Simulation summary

formula, space group, system, theory, remark, result, experimental value
SiC2N4, Pn-3m, -, PBEsol, -, elastic tensor component C11 106.6 GPa; elastic tensor component C12 107.2 GPa; elastic tensor component C44 -0.86 GPa, -
K2PdO2, "Cmc21, No. 36", "neutral oxygen monovacancy (7-fold site), 30-atom cell", r2SCAN, -, maximum host-atom displacement 0.133 Å, -
Mo2Si3C5, "Cm, No. 8", -, SCAN+rVV10, -, density of states within about 0.4 eV of the Fermi energy 0.296 states/eV per atom, -
ZrIrIn5, "P4/mmm, No. 123", "neutral indium monovacancy (11-fold site), 28-atom cell", r2SCAN, -, density of states within about 0.4 eV of the Fermi energy 0.366 states/eV per atom, -
MgPtPd2, "P4/mmm, No. 123", "zinc replacing palladium, 1 in 16", PBEsol, -, ΔE_sub -0.75 eV, -
Cr2TiW2N5, P3m1, "C substituting for N (site 1 of 5), 1 in 20", PBEsol, -, a-axis lattice constant 2.798 Å; lattice parameter c 13.49 Å; avg. dopant–NN distance (6 neighbors) 2.103 Å; volume change per atom 0.180 %, -
TiAl8 (0 0 1), "I4/mmm, No. 139", 3.9 Å film, GAM, doubtful, density of states within about 0.2 eV of the Fermi energy 0.601 states/eV per atom, -
TiPd7Cu4, P-3m1, -, BEEF-vdW, -, density of states within about 0.4 eV of the Fermi energy 0.676 states/eV per atom, -
Cu4Si2SeS5, "Cm, No. 8", -, PBEsol, -, hole effective mass m_h* harmonically averaged over directions 0.691 m₀; energy relative to the composition-weighted average of Cu2SiS3 and Cu2SiSe3 in their Cmc21 forms 1.344 meV per atom, -
InGa5TeSe5, Cm, "sheet, 2 layers", rVV10, doubtful, electron affinity χ 4.53 eV, -
CsI2Br, Pnma, "neutral Br vacancy, 32-atom cell", r2SCAN, -, total magnetization of the cell 1 μB; largest single-site spin moment (m_max) 0.458 μB, -
In5Ga2P3As4, "Cm, No. 8", "neutral indium monovacancy (site 3 of 5), 42-atom cell", r2SCAN+D3(BJ)-ATM, "doubtful: the moment doesn't fit the electron count, so bands are partly filled on this k-mesh", total magnetization of the cell 0.556 μB; largest single-site spin moment (m_max) 0.182 μB, -
Hf5TiSi6, "C2, No. 5", -, r2SCAN, -, bulk modulus B_0 159 GPa, -
Sr4Mg3Al (1 1 0), "P4/mmm, No. 123", 5.7 Å film, r2SCAN, -, γ_surf 0.51 J/m2, -
Ni3PtCu12, "Im-3m, No. 229", -, EAM (force field), -, transverse wave speed c_T in a polycrystalline solid 2.497 km s⁻¹; elastic Debye temperature θ_D 367.1 K, -
KMnF6, R-3m, -, SevenNet-0 (machine-learned potential), -, V/N 14.9 A^3/atom, -
Bi3SbS2Se2Te2, "Pm, No. 6", -, HSE06+D3, -, calculated bandgap 0.77 eV, -
YSc2N3 (1 0 0), "Pmmn, No. 59", 9.7 Å film, BEEF-vdW, -, VBM depth below vacuum 3.30 eV, -
wurtzite SiC, -, "copper replacing silicon, 1 in 36", PBEsol, "doubtful: the moment doesn't fit the electron count, so bands are partly filled on this k-mesh", total magnetization of the cell 1.222 μB; largest single-site spin moment (m_max) 0.255 μB, -
LaAlO3, Imma, -, HSE06@PBE, -, calculated bandgap 5.49 eV, LaAlO3 (amorphous): band gap 5.6 eV
La2ZrTiSi2, "P-4m2, No. 115", -, HSE06, -, density of states within about 0.4 eV of the Fermi energy 0.790 states/eV per atom, -
Ta6RhPt5, Immm, -, HSE06, doubtful: it includes the strain energy of another functional's geometry, formation energy from the elements -0.76 eV atom⁻¹, -
Cd2HfTiO6, "R3, No. 146", -, r2SCAN, doubtful, hole effective mass m_h* harmonically averaged over directions 1.423 m₀, -
cotunnite HfO2, "Pnma, No. 62", "copper replacing hafnium, 25% Cu", LDA+U, -, total magnetization of the cell 1.085 μB; largest single-site spin moment (m_max) 0.566 μB, -